When a threefold-coordinated Si atom with one dangling bond and three Si neighbours, near the interface between HfO2 and Si(001) (0.7 Å into the Si from interface 2, the lower (001) face of Si against HfO2, total charge 0, reaction: Si• + H2O → Si-OH + H) is calculated with r²SCAN+rVV10 (remark: one path at one site in one model; the released atom ends up bonded, not free; an end point may not be fully relaxed; not checked against measurements), the formation energy of the initial state from the neutral dangling bond and gas-phase H2O is -1.06 eV.